Calculations on the (010) facet of Al5Fe6Mn [Cmmm, #65] (6.0 Å thick film) with PBEsol yield a work function of 4.80 eV.